Calculated properties

formula, case, theory, remark, quadrupole coupling C_Q of ¹⁷O [MHz], field-gradient asymmetry η
amorphous InGaZnO4, "O atom (bonded to 1 Ga and 2 Zn; to 2 Ga and 1 Zn without the defect; 1.70 Å from the defect) at an O vacancy holding one H (charge +1; as H on metal; the missing O was bonded to 2 Ga and 2 Zn; nearest metals Zn at 1.7 Å, Ga at 1.7 Å, Ga at 2.3 Å, Zn at 2.6 Å and Zn at 3.6 Å)", r2SCAN meta-GGA, such values missed their lab check; a learned potential made the glass, 3.93, 0.71